Calculated properties

We ran HSE06, on the structure from r2SCAN+rVV10 on sulvanite Cu3NbS4 [P-43m] and found that its ε∞ (HSE06) is 5.64. We ran HSE06, on the structure from r2SCAN0 on Li2SiF6 [P312] and found that its ε∞ (HSE06) is 1.90. When rhombohedral SrCaNCl [R-3m, no. 166] is calculated with HSE06, on the structure from r2SCAN+rVV10, the ε∞ (HSE06) is 4.13. When Rb2CoF6 [Fm-3m] is calculated with HSE06, on the structure from r2SCAN+U, the ε∞ (HSE06) is 2.19. We ran HSE06, on the structure from HSEsol on tetragonal NaBeAs [P4/nmm, no. 129] and found that its ε∞ (HSE06) is 7.29. When Mg3BN3 [P63/mmc] is calculated with HSE06, on the structure from r2SCAN, the ε∞ (HSE06) is 3.71. We ran HSE06, on the structure from r2SCAN on orthorhombic B2CS [Pna2_1, no. 33] and found that its ε∞ (HSE06) is 7.12. We ran HSE06, on the structure from r2SCAN on NaB2CN [Pmma] and found that its ε∞ (HSE06) is 4.50. We ran HSE06, on the structure from rev-vdW-DF2 on Pt3BrCl5 [C2] and found that its ε∞ (HSE06) is 4.39. When chalcopyrite CuBSe2 is calculated with HSE06, on the structure from HSEsol, the ε∞ (HSE06) is 7.80. When trigonal Cu2MgS2 [P-3m1, no. 164] is calculated with HSE06, on the structure from HSE06, the ε∞ (HSE06) is 6.67. When Li2ThN2 [P-3m1] is calculated with HSE06, on the structure from r2SCAN, the ε∞ (HSE06) is 5.90.